| Crystal | Space group | Theory | Remark | Highest zone-center phonon frequency [cm⁻¹] |
|---|---|---|---|---|
| orthorhombic Sm3Li4Ge4 | Immm | r²SCAN | without LO-TO splitting | 458 |
| monoclinic CrSO4·3H2O | Cc | r2SCAN+U | without LO-TO splitting | 3590 |
| monoclinic Ba2SiSe2S2 | P21/m | r2SCAN+rVV10 | without LO-TO splitting | 521 |
| orthorhombic ThTlLiSe3 | Cmcm | r2SCAN+rVV10 | has imaginary modes; without LO-TO splitting | 418 |
| monoclinic SnHgCu2Te3S | Cm | r2SCAN+rVV10 | without LO-TO splitting | 296 |
| tetragonal Sc2SrBa2O6 | I4/mmm | r²SCAN | without LO-TO splitting | 619 |
| AuSc3O6 | P-1 | r²SCAN | without LO-TO splitting | 687 |
| hexagonal CdSe | P63mc | r2SCAN+rVV10 | without LO-TO splitting | 199 |
| rhombohedral RuNiBa2O6 | R-3m | r2SCAN+U | without LO-TO splitting | 691 |
| Ba3SrRu2O9 | P-3m1 | r²SCAN | without LO-TO splitting | 787 |
| triclinic SnCsS3 | P-1 | r2SCAN+rVV10 | without LO-TO splitting | 470 |
| tetragonal Mn2K2RbF7 | I4/mmm | r2SCAN+U | without LO-TO splitting | 406 |
| blue gold (In2Au) | - | r²SCAN | without LO-TO splitting | 119 |
| monoclinic SrTiP2O8 | C2/c | r²SCAN | without LO-TO splitting | 1192 |
| monoclinic Ag2SeF6 | C2/m | r²SCAN | has imaginary modes; without LO-TO splitting | 518 |
| BiZrGe2O8 | I-4m2 | r²SCAN | has imaginary modes; without LO-TO splitting | 860 |